DFT results

gaseous NbF, name: niobium monofluoride by ωB97M-V//ωB97X-D3(BJ) (remark: not checked against measurements) => IP_vert 7.25 eV, first adiabatic ionization energy 7.20 eV, vertical electron affinity 0.90 eV
reaction of [TaO(OH)$_{3}$(H$_{2}$O)$_{2}$] with C$_{3}$H$_{7}$NO$_{2}$ in water to give [TaO(C$_{3}$H$_{7}$NO$_{2}$)(OH)$_{3}$(H$_{2}$O)] and H$_{2}$O, ligand, in any protonation state: L-alaninate by ωB97M-V/SMD//B3LYP-D4 with 12 explicit outer waters (remark: not checked against measurements, and ωB97M-V/SMD's mean absolute error on binding constants is 1.8 log units) => log K$_{eq}$ at 25 °C 0.6, standard Gibbs free energy of reaction at 25 °C -3.6 kJ mol⁻¹
C2H4 adsorbed on 4H-SiC(0001), with one H on each top Si atom, coverage 1.02 per nm², intact by r2SCAN+rVV10 => E$_{def}$,surf 0.00 eV, molecular deformation energy on adsorption 0.00 eV, adsorbate-surface interaction energy E$_{int}$ at the adsorbed geometry -0.14 eV, ΔE$_{c}$,nl on adsorption (nonlocal dispersion term) -0.11 eV, change in zero-point vibrational energy on adsorption 0.02 eV, top harmonic vibrational wavenumber of the adsorbate 3218 cm-1
beta-Si$_{3}$N$_{4}$, B-for-Si substitution, charge -1, Cs symmetry, local vibrational mode: the 3rd highest of 3, mostly of atoms other than the defect's B, in a phonon gap by HSE06 at r2SCAN's lattice (remark: its lab check passed, but had no case like this; may lie within the host's longitudinal optical band) => vibrational frequency in the harmonic approximation 787 cm-1
reaction CHNH2* → NH2* + CH* on Mo/Si-terminated tetragonal MoSi2(110) by RPBE//rev-vdW-DF2 (remark: not checked against measurements) => reaction energy E$_{rxn}$, non-interacting separate adsorbates -1.31 eV
amorphous InGaZnO4, In atom (bonded to 6 O; 3.66 Å from the defect) at an O vacancy holding one H (charge -1; as H on metal; the missing O was bonded to 2 Ga and 1 Zn; nearest metals Ga at 1.9 Å, Zn at 2.1 Å, Ga at 2.7 Å, Ga at 3.1 Å and Zn at 3.4 Å) by LAK on r2SCAN geometries (remark: such values missed their lab check, which had only other elements; a learned potential made the glass; it may ionize in a larger cell; metals trap two of the electrons, and in HSE06 such forms are almost never as stable as charge +1; the sign means little, as η is near 1) => ¹¹⁵In quadrupolar coupling constant C_Q -163 MHz
MgO [Fm-3m], C on O's site by DD-RSH-CAM => zero-phonon line for electron capture in charge state +1 4.65 eV, Franck–Condon shift for electron capture at charge +1 1.39 eV, average phonon energy for electron capture in charge state +1 71 meV, lower limit on the Huang–Rhys factor for electron capture by a center of charge +1 19.7, classical barrier for nonradiative electron capture in the +1 charge state 1.90 eV, peak photon energy emitted if electron capture by the +1 charge state is radiative 3.26 eV
indium gallium oxide (amorphous, 2 In per 1 Ga), O atom (bonded to 2 In and 2 Ga; 3.41 Å from the defect) at an O vacancy holding one H (charge +1; as H on metal; the missing O was bonded to 2 In and 1 Ga; nearest metals In at 2.0 Å, In at 2.1 Å, Ga at 2.8 Å, In at 3.1 Å and Ga at 3.2 Å) by LAK on r2SCAN geometries (remark: such values missed their lab check; a learned potential made the glass; includes a lasting rearrangement of the glass; the sign means little, as η is near 1) => NQCC C_Q for ¹⁷O 1.96 MHz